Crystal  Symmetry  Theory  Remark  ΔH_mix relative to WGeSi (I4mm) and WPdSi (I4mm) [meV atom⁻¹]
Pd2W3GeSi3  Fmm2, No. 42  TPSS  doubtful: it includes the strain energy of another functional's geometry  154.4